formula, symmetry, theory, directionally averaged hole effective mass (harmonic mean) [m_e]
AlScLa2O6, R-3, optB88-vdW, 1.032